Relaxed structures from a DFT study of interstitial H near the interface of HfO2 on GaAs(110)

They can include metastable forms and reference structures, such as a clean host or a free molecule. Learned potentials proposed many of the starting structures, and made any amorphous part.

A periodic cell (As96Ga96H9Hf78O156, charge +1), relaxed in HSE06:
435
Lattice="11.3358 12.0234 0 -11.3358 12.0234 0 -0.0142 0.5917 27.5038" pbc="T T T"
As -4.186 12.287 0.066
Ga 8.197 14.341 0.065
As 6.883 16.444 0.238
As -10.054 12.16 0.286
As 1.339 4.051 0.405
As 1.276 12.162 0.356
Ga -8.481 14.101 0.425
Ga 2.831 14.119 0.448
As 1.313 16.122 0.42
As -4.411 16.4 0.356
Ga -8.616 10.202 0.536
Ga -2.625 10.41 0.484
Ga 8.707 10.43 0.473
Ga -2.975 14.381 0.525
Ga -2.82 6.186 0.593
As -3.991 8.352 0.621
Ga 2.68 10.166 0.582
As 1.322 8.079 0.732
As 7.327 8.377 0.662
Ga -2.851 18.254 0.675
As 1.346 20.157 0.714
Ga 2.657 6.018 0.782
Ga 2.658 18.093 0.771
As -1.523 2.199 2.161
Ga 5.848 12.243 2.194
Ga -5.475 12.272 2.229
Ga 0.032 0.257 2.381
Ga -0.019 4.1 2.432
As -6.99 10.284 2.36
As 4.314 10.274 2.389
As -7.041 14.179 2.428
As -1.401 14.239 2.409
As 4.304 14.182 2.417
Ga 5.67 16.232 2.392
As -1.383 6.152 2.541
As 4.319 6.244 2.515
Ga -5.614 8.27 2.488
Ga 5.701 8.275 2.52
Ga 0.066 12.23 2.462
Ga -5.689 16.234 2.452
Ga 0.03 16.202 2.495
As 4.332 18.266 2.496
As -1.366 22.305 2.548
As -1.369 10.261 2.566
As -1.376 18.212 2.584
Ga -0.075 8.206 2.704
Ga -0.056 20.265 2.691
As 7.083 12.215 4.344
Ga 8.525 14.198 4.284
As 1.459 4.175 4.398
Ga -8.45 10.273 4.391
Ga 2.88 10.252 4.425
As -4.242 12.22 4.378
As -9.902 12.258 4.417
Ga -2.816 14.21 4.42
As -4.252 16.202 4.448
As 1.5 16.218 4.44
As 7.086 16.191 4.403
Ga -2.855 6.171 4.495
Ga 2.85 6.207 4.493
As -4.221 8.216 4.491
As 7.111 8.22 4.508
Ga -2.83 10.239 4.522
Ga 8.505 10.243 4.503
As 1.457 12.252 4.478
Ga -8.422 14.207 4.454
Ga 2.935 14.208 4.454
Ga -2.853 18.206 4.53
Ga 2.885 18.248 4.497
As 1.466 8.23 4.567
As 1.487 20.264 4.552
As -1.408 2.19 6.327
Ga 0.024 0.199 6.447
Ga 0.026 4.184 6.39
As -7.075 10.222 6.428
As 4.261 10.215 6.448
Ga -5.646 12.212 6.392
Ga 5.697 12.203 6.373
As -1.392 14.225 6.411
Ga 0.04 16.222 6.416
Ga 5.694 16.203 6.436
As -1.4 6.19 6.464
As 4.273 6.199 6.493
Ga -5.652 8.221 6.475
Ga 0.012 8.204 6.543
Ga 5.677 8.213 6.488
As -1.392 10.214 6.509
Ga 0.023 12.22 6.488
As -7.063 14.207 6.483
As 4.285 14.201 6.482
Ga -5.657 16.21 6.464
As -1.39 18.222 6.483
As 4.297 18.223 6.496
Ga 0.029 20.233 6.529
As -1.386 22.235 6.489
Ga 8.517 14.201 8.346
As 1.455 4.192 8.378
Ga -8.496 10.216 8.446
As -4.228 12.195 8.392
As 7.116 12.182 8.369
Ga -2.83 14.216 8.398
As 1.47 16.216 8.395
As 7.095 16.202 8.445
Ga -2.828 6.188 8.462
Ga 2.859 6.196 8.504
As -4.238 8.209 8.475
As 1.436 8.187 8.53
As 7.095 8.207 8.483
Ga -2.8 10.197 8.519
Ga 2.832 10.211 8.46
Ga 8.549 10.188 8.505
As -9.924 12.206 8.485
As 1.411 12.205 8.516
Ga -8.494 14.192 8.48
Ga 2.848 14.187 8.476
As -4.255 16.214 8.469
Ga -2.828 18.215 8.473
Ga 2.878 18.218 8.508
As 1.456 20.21 8.515
As -1.352 2.19 10.322
Ga 5.672 12.175 10.346
Ga 0.062 4.188 10.364
Ga -5.675 12.19 10.365
As -1.363 14.223 10.357
Ga 0.061 16.219 10.37
Ga 5.626 16.185 10.429
As -1.411 6.161 10.462
As 4.238 6.213 10.538
Ga 0.036 8.139 10.548
Ga -5.692 8.236 10.451
Ga 5.636 8.23 10.459
As -7.143 10.215 10.479
As -1.351 10.159 10.529
As 4.186 10.211 10.486
As -7.109 14.18 10.501
As 4.239 14.165 10.486
Ga -5.725 16.205 10.452
As -1.404 18.192 10.458
As 4.269 18.225 10.54
Ga 0.057 20.154 10.53
As -1.332 22.176 10.513
Ga 0.032 24.219 10.542
Ga 0.012 12.202 10.563
As -4.079 12.179 12.239
As 7.279 12.159 12.208
Ga 8.506 14.263 12.237
As 1.51 4.152 12.337
Ga -2.85 14.29 12.263
As 1.521 16.174 12.33
Ga -2.979 6.196 12.351
As -4.309 16.212 12.431
As 7.033 16.176 12.423
Ga -2.957 18.234 12.356
As -4.315 8.223 12.454
As 7.02 8.222 12.451
Ga -2.782 10.126 12.511
Ga 8.576 10.098 12.498
Ga -8.608 10.181 12.503
Ga 2.718 10.194 12.513
As 1.403 8.112 12.608
As -9.966 12.213 12.646
Ga -8.419 14.139 12.615
Ga 2.884 14.121 12.567
As 1.449 20.113 12.577
Ga 2.937 6.141 12.664
As 1.34 12.213 12.663
Ga 2.955 18.139 12.656
Ga 5.677 12.06 13.939
Ga -5.678 12.044 13.973
Ga -0.046 4.482 14.141
Ga -0.047 16.494 14.12
As -1.319 2.297 14.2
As -1.335 14.363 14.197
As -1.716 6.238 14.426
As -7.199 10.176 14.428
As 4.155 10.2 14.414
As -1.679 18.25 14.403
Ga -0.164 20.184 14.424
Ga -5.685 8.21 14.502
Ga -0.204 8.219 14.479
Ga 5.65 8.225 14.504
Ga 5.639 16.063 14.456
Ga -5.635 16.179 14.51
Ga 11.131 12.178 14.621
As 4.297 14.01 14.555
As -6.978 14.067 14.601
As 4.293 6.172 14.739
As -1.589 10.252 14.727
Ga -0.209 12.258 14.674
As 4.331 18.136 14.747
As -1.549 22.18 14.686
H 8.944 14.342 15.27
H -2.368 14.489 15.286
O 1.111 5.089 15.396
O 1.085 17.027 15.44
O 6.484 11.673 15.605
H -4.735 8.405 15.725
H 6.609 8.452 15.721
O -4.93 11.502 15.658
O -4.306 16.185 15.935
O 6.923 15.976 15.964
O 0.37 8.033 16.331
O 0.394 19.986 16.337
O 0.072 0.655 16.514
Hf -3.089 5.37 16.6
Hf 4.32 11.885 16.635
O 0.077 12.745 16.562
Hf -6.918 11.863 16.668
Hf 1.573 6.272 16.788
Hf -3.002 17.659 16.765
Hf 1.475 18.196 16.851
O -2.688 19.857 17.223
O -2.311 3.7 17.281
O -2.847 8.444 17.342
Hf -3.899 11.71 17.308
O -2.253 15.871 17.324
Hf -1.114 21.043 17.345
O -4.821 6.277 17.364
Hf -1.029 9.238 17.38
O -8.649 10.669 17.413
Hf 7.184 11.481 17.396
O -5.433 13.184 17.414
O -2.835 13.413 17.447
O -4.806 18.318 17.439
O 2.764 10.742 17.528
O -8.261 13.134 17.454
O 5.798 13.101 17.525
O 3.019 13.184 17.477
Hf -0.956 2.22 17.631
O 2.901 4.899 17.595
O 3.227 7.485 17.607
Hf 6.89 14.729 17.647
Hf -4.423 14.905 17.557
O 2.829 16.782 17.606
O 5.365 10.43 17.743
O 8.49 13.249 17.714
Hf -0.97 14.356 17.727
O 3.221 19.33 17.659
O 8.97 10.612 17.828
Hf 4.589 17.739 17.797
O 5.039 15.693 17.864
O -6.251 15.781 17.86
Hf 4.626 5.948 17.953
O -6.018 10.53 18.01
O -2.161 10.873 18.011
O 0.311 5.535 18.066
Hf -10.038 12.129 18.064
Hf 1.255 12.148 18.121
O 0.187 17.504 18.108
O 1.063 2.411 18.167
O 1.016 14.452 18.294
Hf -8.175 15.024 18.287
Hf -7.854 9.165 18.445
Hf 3.119 14.961 18.439
O -2.566 6.05 18.456
Hf 3.736 9.252 18.505
O 0.286 10.318 18.628
Hf -3.92 7.57 18.693
O 0.081 22.363 18.657
O -2.677 17.943 18.82
O -0.756 7.974 19.026
Hf -3.945 19.587 18.971
O 10.8 12.891 19.118
O -0.793 19.91 19.074
O 5.274 7.746 19.233
O -5.99 8.148 19.226
O -0.651 12.912 19.199
O -4.127 11.755 19.37
O 7.2 11.775 19.501
O -0.934 3.403 19.626
Hf -0.792 5.989 19.561
Hf 9.257 11.688 19.614
O -4.151 15.148 19.585
O 7.145 15.23 19.625
Hf -0.854 17.891 19.7
O 7.669 9.31 19.837
O -0.999 15.493 19.763
O 2.046 20.867 19.829
O 2.232 8.992 19.909
Hf -2.152 11.715 19.905
O -7.062 14.109 19.881
O -6.477 17.295 19.887
O 4.969 17.375 19.851
O 2.25 3.76 19.975
O -9.418 12.681 19.988
O 1.89 12.721 20.042
O -3.586 9.347 20.072
O -7.525 10.428 20.128
Hf -5.455 10.387 20.06
O 4.313 14.188 20.078
O 2.182 15.797 20.072
O 4.233 10.337 20.252
Hf 0.733 2.404 20.401
Hf 0.254 9.069 20.37
Hf 0.089 21.126 20.372
Hf 0.638 14.445 20.515
O -4.031 6.948 20.695
Hf 6.273 10.45 20.703
H -3.582 8.699 20.797
Hf -5.849 15.478 20.757
Hf -2.557 3.387 20.881
Hf 5.515 15.546 20.932
O -4.072 18.962 20.905
O 0.678 6.454 20.959
O 8.906 13.276 20.975
O -1.972 5.317 21.083
Hf -6.065 6.936 21.113
O -1.021 10.544 21.078
O -2.459 13.389 21.071
Hf -2.71 15.461 21.058
O 0.628 18.431 21.063
O -1.248 22.613 21.076
Hf -7.799 12.637 21.178
Hf 5.289 6.655 21.322
Hf 3.474 12.626 21.278
O -5.872 11.812 21.393
O -1.931 17.292 21.361
O 3.315 19.11 21.436
Hf 2.256 5.182 21.486
O 3.339 7.05 21.484
O 5.411 12.107 21.636
Hf 2.232 17.224 21.561
O -1.276 8.037 21.699
O -6.092 8.953 21.734
O -1.302 20.086 21.72
Hf 3.047 21.221 21.733
Hf 3.188 9.128 21.782
O -4.333 16.517 21.823
O 5.32 8.758 21.927
O 0.882 3.73 22.046
O 7.217 16.418 22.038
O 0.139 1.32 22.056
O -7.212 16.39 22.132
O 0.018 13.396 22.178
O 0.881 15.747 22.167
O 4.085 16.321 22.176
O 1.102 20.987 22.235
O 1.181 8.889 22.257
O -5.667 14.177 22.333
O 7.521 10.847 22.374
O -3.271 11.297 22.378
Hf -3.135 6.333 22.477
O -8.269 11.103 22.55
O -8.498 13.928 22.493
O 3.063 11.055 22.598
O 2.852 13.901 22.602
O 5.924 14.391 22.659
Hf -3.197 18.254 22.654
O -2.026 3.039 22.81
Hf -1.991 9.668 22.77
Hf -2.139 21.621 22.778
Hf 9.666 12.963 22.87
O -5.421 6.609 23.026
Hf -1.808 12.896 22.997
Hf 0.221 7.246 23.067
O -3.589 8.441 23.138
O -2.334 15.035 23.07
Hf 0.182 19.309 23.087
Hf -5.031 12.314 23.164
O 1.79 5.884 23.335
O -5.375 18.498 23.255
Hf 6.257 12.292 23.411
O 1.783 17.981 23.376
O -3.567 20.294 23.411
O -1.347 6.038 23.533
Hf 0.984 2.443 23.682
O -1.364 18.171 23.697
Hf -5.529 8.708 23.775
O -1.099 11.171 23.845
O 10.036 11.194 23.799
Hf 0.909 14.471 23.804
Hf -7.061 15.07 23.783
O -7.785 8.872 23.897
Hf 4.219 15.106 23.913
Hf 7.582 15.269 23.944
Hf 5.827 8.64 23.961
O 3.567 8.808 23.977
O 7.9 13.225 24.019
O -5.712 10.669 24.107
O -1.072 8.582 24.209
O -1.046 20.691 24.211
O 5.538 10.618 24.314
O -3.521 13.086 24.258
O -3.534 5.394 24.394
O -6.686 13.01 24.352
Hf -7.863 11.443 24.502
O 4.597 13.016 24.466
O -0.587 1.496 24.586
Hf 3.425 11.414 24.572
O -9.576 12.474 24.64
O -3.42 17.22 24.599
O 2.488 3.235 24.731
O 1.724 12.495 24.705
O -0.69 13.526 24.717
O 4.029 17.138 24.693
O 4.081 5.01 24.761
Hf -3.432 15.021 24.759
O 2.444 15.296 24.824
O -5.328 15.477 24.825
O 0.217 4.256 24.872
O 0.218 16.316 24.89
O 5.915 15.618 24.961
O 0.911 7.287 25.148
Hf 5.839 17.774 25.12
Hf 2.086 5.243 25.241
Hf -5.458 17.653 25.197
O 0.893 19.333 25.19
Hf -1.5 5.114 25.316
Hf 2.076 17.329 25.265
O 0.994 21.947 25.336
O -5.571 7.695 25.439
O 0.975 9.889 25.377
Hf 0.01 23.757 25.378
Hf 0.013 11.715 25.47
Hf -1.398 17.27 25.488
O 5.744 7.562 25.588
Hf 2.581 20.617 25.645
O -2.538 3.438 25.732
Hf 2.562 8.542 25.686
Hf -0.574 8.597 26.106
Hf -0.564 20.694 26.114
O -2.196 15.539 26.244
O 3.428 10.337 26.317
O -7.857 10.357 26.263
O 3.134 6.759 26.401
O 3.164 18.845 26.395
O -1.579 6.786 26.537
O -1.308 10.447 26.625
O -1.573 18.944 26.645
O -1.296 22.537 26.603
H -7.433 14.675 26.778
H 3.871 14.696 26.792
H -4.901 8.903 26.925
H 6.413 8.888 26.972
As 7.031 12.766 27.488

A periodic cell (As96Ga96H9Hf78O156, net moment 1 μB), relaxed in HSE06:
435
Lattice="11.3358 12.0234 0 -11.3358 12.0234 0 -0.0142 0.5917 27.5038" pbc="T T T"
As -4.287 12.144 0
Ga -3.126 14.301 0.115
Ga 8.213 14.302 0.101
As -10.086 12.132 0.312
As 1.247 12.135 0.299
As -4.439 16.402 0.292
As 6.897 16.401 0.274
As 1.321 4.044 0.431
Ga -8.507 14.077 0.438
Ga 2.833 14.072 0.434
As 1.329 16.068 0.437
Ga -2.641 10.379 0.47
Ga 8.691 10.378 0.486
Ga -2.833 6.17 0.618
Ga -8.678 10.154 0.583
Ga 2.653 10.156 0.566
Ga -2.833 18.189 0.643
As 1.273 8.088 0.704
As -4.002 8.324 0.652
As 7.334 8.319 0.654
As 1.296 20.102 0.729
Ga 2.615 6.038 0.791
Ga 2.637 18.052 0.798
As -1.523 2.178 2.189
Ga -5.49 12.214 2.201
Ga 5.847 12.213 2.195
As -1.522 14.202 2.194
Ga 0.016 0.23 2.409
As -7.024 10.246 2.377
As 4.307 10.246 2.365
Ga 0.018 12.254 2.4
As -7.039 14.145 2.418
As 4.299 14.145 2.414
Ga -5.681 16.202 2.415
Ga 5.662 16.198 2.406
Ga -0.029 4.087 2.457
As 4.313 6.213 2.495
Ga -5.633 8.244 2.51
Ga 5.696 8.242 2.504
As -1.378 10.253 2.549
Ga -0.027 16.111 2.462
As 4.324 18.235 2.506
As -1.385 6.14 2.553
As -1.383 18.162 2.572
As -1.377 22.274 2.559
Ga -0.086 8.202 2.695
Ga -0.084 20.224 2.709
As 7.079 12.195 4.347
Ga -2.82 14.184 4.305
Ga 8.517 14.181 4.3
As 1.464 4.155 4.407
Ga -8.465 10.242 4.406
Ga 2.87 10.243 4.397
As -9.904 12.238 4.431
As -4.256 12.197 4.351
As 1.432 12.239 4.425
Ga -8.417 14.185 4.447
Ga 2.92 14.185 4.444
As -4.26 16.174 4.423
As 1.466 16.179 4.41
As 7.079 16.173 4.416
Ga -2.861 6.154 4.5
Ga 2.857 6.187 4.483
As -4.227 8.198 4.501
As 1.471 8.212 4.546
As 7.104 8.198 4.497
Ga -2.837 10.224 4.505
Ga 8.496 10.222 4.51
Ga -2.865 18.178 4.513
Ga 2.86 18.211 4.49
As 1.472 20.235 4.559
As -1.407 2.181 6.335
As -1.407 14.205 6.339
Ga 0.032 4.172 6.399
As -7.079 10.207 6.431
As 4.256 10.209 6.425
Ga -5.643 12.195 6.376
Ga 5.692 12.196 6.37
Ga 0.031 16.197 6.4
Ga 5.686 16.192 6.444
Ga 0.021 0.187 6.456
As -1.394 6.179 6.459
As 4.281 6.181 6.482
Ga -5.659 8.203 6.483
Ga 0.021 8.191 6.523
Ga 5.673 8.203 6.479
As -1.386 10.199 6.486
Ga 0.023 12.212 6.453
As -7.061 14.189 6.478
As 4.276 14.191 6.473
Ga -5.651 16.189 6.452
As -1.399 18.201 6.472
As 4.281 18.206 6.49
Ga 0.018 20.214 6.535
As -1.389 22.222 6.491
As 1.463 4.183 8.386
Ga -8.499 10.207 8.447
Ga 2.84 10.21 8.443
As -4.216 12.18 8.369
As 7.119 12.184 8.362
Ga -2.816 14.201 8.358
Ga 8.517 14.205 8.351
As 1.462 16.21 8.386
As 7.093 16.203 8.449
Ga -2.819 6.184 8.457
Ga 2.873 6.184 8.496
As -4.234 8.201 8.479
As 1.455 8.18 8.504
As 7.098 8.201 8.474
Ga -2.785 10.185 8.503
Ga 8.546 10.185 8.504
As -9.926 12.199 8.493
As 1.412 12.203 8.49
Ga -8.488 14.181 8.477
Ga 2.849 14.186 8.472
As -4.243 16.197 8.459
Ga -2.826 18.205 8.469
Ga 2.872 18.212 8.506
As 1.447 20.203 8.518
As -1.356 2.203 10.329
Ga -5.655 12.179 10.347
Ga 5.679 12.187 10.338
As -1.356 14.224 10.338
Ga 0.074 4.193 10.377
As -1.393 6.17 10.446
Ga 0.067 16.221 10.372
Ga 5.632 16.2 10.441
As 4.271 6.201 10.52
Ga 0.067 8.137 10.523
Ga -5.68 8.231 10.467
Ga 5.654 8.231 10.459
As -7.135 10.211 10.469
As -1.325 10.155 10.508
As 4.206 10.216 10.466
Ga 0.03 12.207 10.549
As -7.089 14.167 10.488
As 4.245 14.177 10.482
Ga -5.701 16.189 10.453
As -1.408 18.19 10.464
As 4.264 18.232 10.535
Ga 0.051 20.158 10.538
As -1.339 22.178 10.514
Ga 0.02 24.227 10.546
As -4.042 12.172 12.204
As 7.287 12.178 12.197
Ga 8.496 14.297 12.242
As 1.544 4.154 12.34
Ga -2.838 14.294 12.256
As 1.526 16.189 12.336
Ga -2.939 6.211 12.35
As 7.036 16.217 12.433
Ga -2.955 18.223 12.372
As -4.299 8.229 12.47
As 7.025 8.22 12.466
Ga -2.745 10.114 12.498
Ga 8.571 10.111 12.502
Ga -8.608 10.202 12.485
Ga 2.75 10.208 12.493
As -4.313 16.202 12.46
Ga 2.988 6.13 12.646
As 1.477 8.107 12.555
As -9.979 12.223 12.644
As 1.376 12.23 12.645
Ga -8.416 14.128 12.587
Ga 2.917 14.152 12.582
As 1.445 20.129 12.581
Ga 2.97 18.165 12.667
Ga 5.688 12.099 13.927
Ga -5.617 12.049 13.952
As -1.324 2.33 14.19
Ga 0.006 4.468 14.156
As -1.32 14.349 14.205
Ga -0.015 16.51 14.154
As -1.631 6.231 14.379
Ga -0.125 8.184 14.403
As -7.197 10.228 14.399
As 4.17 10.23 14.406
As -1.679 18.245 14.429
Ga -0.171 20.208 14.432
Ga 5.643 8.233 14.519
Ga -5.693 8.264 14.518
Ga 5.705 16.183 14.523
Ga -0.188 12.238 14.641
Ga 11.118 12.225 14.636
As -6.964 14.042 14.562
As 4.358 14.085 14.555
Ga -5.641 16.145 14.564
As -1.508 10.196 14.678
As -1.547 22.211 14.684
As 4.295 6.16 14.757
As 4.314 18.208 14.763
H -2.359 14.393 15.307
H 8.973 14.429 15.287
O 1.155 17.077 15.427
O 1.117 4.979 15.5
O -4.823 11.556 15.596
O 6.479 11.7 15.603
H 6.594 8.45 15.742
H -4.759 8.536 15.756
O -4.333 16.06 16.004
O 7.03 16.167 15.954
O 0.462 7.995 16.285
O 0.385 20.043 16.329
O 0.071 0.744 16.514
O 0.097 12.777 16.529
Hf 4.387 11.946 16.614
Hf -7.009 11.955 16.597
Hf -2.988 5.642 16.701
Hf -3.033 17.564 16.747
Hf 1.591 6.234 16.831
Hf 1.546 18.278 16.826
O -2.604 7.891 17.096
O -2.689 19.918 17.225
O -2.251 3.866 17.303
Hf -1.029 9.075 17.286
O -2.285 15.786 17.315
Hf -1.123 21.085 17.343
O -4.812 6.356 17.389
Hf -4.223 11.19 17.399
Hf 7.24 11.641 17.387
O -4.805 18.297 17.431
O -8.704 10.764 17.472
O 2.778 10.775 17.47
O -5.425 13.051 17.479
O -8.268 13.222 17.487
O 3.105 13.241 17.461
O 5.864 13.244 17.473
Hf -0.951 2.36 17.647
O 3.263 7.473 17.644
Hf 6.928 14.915 17.614
O 3.2 19.521 17.637
O 2.926 4.894 17.7
O -6.153 10.453 17.707
O 8.527 13.375 17.669
Hf -0.917 14.358 17.681
Hf -4.405 14.75 17.659
O 2.89 16.959 17.702
O 5.394 10.53 17.774
O 8.978 10.678 17.794
O 5.099 15.844 17.843
O -2.329 10.576 17.893
O -2.698 13.3 17.924
O -6.221 15.72 17.901
Hf 4.651 5.923 18.025
Hf 4.628 17.985 17.984
O 0.292 5.604 18.128
Hf -10.069 12.22 18.071
Hf 1.332 12.211 18.063
O 0.227 17.557 18.05
O 1.074 2.481 18.215
O 1.117 14.518 18.222
Hf -8.124 15.038 18.41
Hf 3.217 15.066 18.384
Hf -7.728 9.311 18.476
Hf 3.723 9.304 18.466
O 0.165 10.445 18.591
O -2.625 6.062 18.684
Hf -3.958 7.684 18.737
O -2.62 17.948 18.736
O -0.004 22.465 18.732
Hf -3.909 19.581 18.922
O -0.701 8.02 19.048
O 10.803 12.98 19.127
O -0.725 19.962 19.072
O 5.293 7.743 19.228
O -6.074 7.798 19.212
O -0.434 12.987 19.187
O -4.139 11.623 19.465
Hf -2.054 11.849 19.527
O 7.284 11.793 19.49
Hf -0.82 6.033 19.644
Hf 9.354 11.684 19.599
Hf -0.789 17.953 19.648
O -0.934 3.462 19.666
O -4.193 15.211 19.682
O 7.158 15.267 19.652
O -0.9 15.506 19.7
O 2.171 9.102 19.85
O 7.691 9.271 19.862
O 2.107 21.118 19.9
O -9.422 12.727 20
O 1.977 12.715 19.989
O 4.355 14.193 20.039
O -6.415 17.248 19.992
O 4.917 17.28 19.967
O 2.255 3.756 20.065
O -7.002 14.147 20.083
O 2.271 15.806 20.059
O 4.236 10.35 20.205
O -7.179 10.414 20.231
O -3.578 9.182 20.311
Hf 0.169 9.263 20.341
Hf 0.705 2.437 20.436
Hf 0.751 14.451 20.444
Hf 0.123 21.176 20.407
Hf 6.296 10.479 20.639
O -4.085 6.879 20.783
Hf -5.147 10.537 20.754
O -4.086 18.852 20.833
Hf -2.559 3.394 20.916
H -3.648 8.412 20.918
Hf -2.566 15.445 20.93
O -1.22 10.685 21.023
O -2.461 13.306 20.983
O 8.946 13.278 20.975
Hf -5.815 15.475 20.985
Hf 5.53 15.506 20.965
O 0.652 6.375 21.062
O 0.661 18.423 21.053
O -1.224 22.633 21.125
O -1.959 5.303 21.194
Hf 3.516 12.64 21.248
O -1.936 17.334 21.237
Hf 5.259 18.853 21.212
Hf 5.262 6.805 21.259
Hf -7.883 12.619 21.268
O 3.29 7.075 21.436
O 3.291 19.112 21.445
Hf 2.255 5.175 21.566
O -1.259 8.097 21.637
O 5.443 12.111 21.596
Hf 2.265 17.207 21.57
Hf 3.129 9.174 21.724
O -5.942 12.126 21.686
O -1.303 20.077 21.714
Hf 3.089 21.195 21.768
O 5.291 8.827 21.881
O -6.062 8.858 21.873
O 0.164 1.297 22.091
O 0.893 3.702 22.122
O 0.144 13.341 22.086
O 0.907 15.739 22.124
O -4.128 16.372 22.117
O 7.212 16.368 22.105
O 1.141 8.953 22.201
O 4.109 16.315 22.241
O -7.236 16.3 22.258
O 1.12 20.948 22.264
O 7.521 10.842 22.351
O -3.819 10.923 22.414
O 3.071 11.075 22.549
Hf -3.181 6.255 22.559
O -8.298 11.064 22.6
O -8.452 13.892 22.626
O 2.885 13.91 22.581
Hf -3.166 18.301 22.59
Hf -2.133 9.631 22.691
O 5.924 14.348 22.7
O -5.405 14.351 22.746
O -2.026 2.999 22.846
Hf -2.15 21.61 22.775
Hf -1.683 12.944 22.861
Hf 9.671 12.928 22.867
O -2.03 15.033 22.852
Hf 0.192 7.279 23.027
O -5.464 6.53 23.149
Hf 0.186 19.272 23.084
O -5.468 18.54 23.186
O -3.597 8.296 23.259
O 1.775 5.922 23.378
Hf 6.256 12.275 23.395
O 1.779 17.939 23.39
O -3.602 20.296 23.358
Hf -5.074 12.304 23.482
O -1.367 6.088 23.589
O -1.357 18.084 23.633
Hf 0.945 14.452 23.747
Hf 0.947 2.422 23.751
O -1.293 11.168 23.774
O 10.016 11.157 23.821
Hf -5.529 8.658 23.907
Hf 5.791 8.66 23.915
O -7.799 8.813 23.95
O 3.522 8.855 23.94
O 7.905 13.168 24.038
Hf -7.12 15.081 23.986
Hf 4.219 15.072 23.953
Hf -3.742 15.232 24.018
Hf 7.595 15.207 24.005
O -1.102 8.631 24.144
O -3.415 13.194 24.087
O -1.09 20.627 24.208
O -5.817 10.61 24.321
O 5.531 10.615 24.303
O -3.534 5.33 24.46
Hf 3.412 11.384 24.544
O -6.754 12.998 24.538
O 4.585 12.983 24.468
O -3.53 17.36 24.49
O -0.623 1.457 24.615
Hf -7.927 11.402 24.584
O -0.626 13.488 24.61
O -9.627 12.449 24.691
O 1.715 12.448 24.657
O 2.41 3.24 24.847
O 3.998 5.054 24.798
O 2.424 15.253 24.835
O 4.005 17.075 24.78
O 0.169 4.255 24.886
O 0.183 16.267 24.905
O -5.419 15.58 25.028
O 5.916 15.568 25.003
O 0.861 7.304 25.148
Hf -5.527 17.721 25.202
Hf 5.815 17.71 25.179
O 0.876 19.307 25.183
Hf 2.016 5.272 25.28
O 0.943 9.889 25.321
Hf 2.032 17.282 25.292
O 0.949 21.905 25.348
Hf -1.534 5.115 25.351
Hf -0.036 11.69 25.389
Hf -1.52 17.125 25.393
Hf -0.04 23.704 25.413
O -5.603 7.626 25.547
O 5.673 7.635 25.565
Hf 2.53 8.554 25.661
Hf 2.54 20.567 25.672
O -2.528 3.396 25.775
O -2.521 15.418 25.8
Hf -0.622 8.593 26.047
Hf -0.606 20.607 26.107
O -7.927 10.315 26.319
O 3.401 10.326 26.302
O 3.085 6.787 26.413
O 3.118 18.804 26.422
O -1.614 6.803 26.545
O -1.34 10.448 26.579
O -1.599 18.815 26.586
O -1.329 22.462 26.615
H -7.455 14.644 26.791
H 3.884 14.643 26.787
H -4.922 8.868 26.966
H 6.425 8.852 26.959
As 7.037 12.734 27.499
